1. tetragonal BaCaGa2 in No. 123: DFT (r2SCAN) smallest gallium–gallium separation d_min 2.94 Å, minimum Ca–Ga interatomic distance 3.12 Å, minimum Ba–Ga interatomic distance 3.61 Å